Computed values

[r2SCAN+rVV10] alpha-Ti2Be17: formation energy = -0.21 eV/atom
[r2SCAN+rVV10] K3NaIr8Zn4Ge8 (space group P4mm): bulk modulus = 54 GPa
[r2SCAN] ScMnCo (space group Imma), (013) surface: surface energy = 1.85 J/m2
[r2SCAN] Hf27CuC26 (space group Fm-3m, #225), spin polarization neglected: formation energy = -1.02 eV/atom
[HSE06] KNa5(C2O4)3 (space group P-1, #2): calculated band gap = 5.09 eV
[r2SCAN+rVV10] Tb3AsSe3 (space group Pm-3m, #221): formation energy = -2.01 eV/atom
[the study of a defect (r2SCAN+rVV10, against HSE06's band edges)] Cu3TaTe4 (space group P-43m), interstitial H: defect's formation energy in mid-gap, under the growth that favours it = 1.77 eV
[r2SCANh] ScHf11N16 (space group P2, #3): volume = 10.8 Å³/atom
[r2SCAN] (001) Ag24OS7Br8 surface (space group P-1, #2) (remark: perhaps lowered by a distortion): surface energy = 0.13 J/m2
[r2SCAN+U] ScIrV2O8 (space group Pnnm): density = 5.17 g/cm³
[DD-RSH-CAM with spin-orbit coupling] Sr6YAl(BO3)6 (space group R-3, #148): calculated excess of the least direct gap over the band gap by DD-RSH-CAM = 0.01 eV
[r2SCAN] Rb2ScInSe4 (space group R-3m, #166): bulk modulus = 42 GPa
[r2SCAN] Zr3NiSi3 (space group Cmcm, #63): bulk modulus = 159 GPa
[r2SCAN+rVV10] (212) CoIn3 surface (space group P42/mnm, #136), spin polarization neglected: surface energy = 1.10 J/m2
[r2SCAN (on a learned potential's structures, which DFT didn't relax again where its forces were small, with any size correction from that potential's own relaxations)] double perovskite Ba2MgWO6, ion: H, by: interstitial, directions: 3: migration barrier for interstitial H in all three directions = 0.78 eV
[r2SCAN] (331) Rh2FeIn surface (space group Fm-3m, #225): work function = 4.35 eV